Computed values

Within r2SCAN meta-GGA, Ge on Mo's site in amorphous MoN (mean over sites) (remark: not checked against measurements; a learned potential made the glass; other atoms move most in some hops; some hops end in hardly any well; sites were chosen for an easy hop of the host's atom) is found to have an energy barrier for hopping into an adjacent Mo vacancy of 0.54 eV and a vacancy-hop activation energy relative to Mo self-diffusion (migration barrier difference minus binding energy) of -1.37 eV.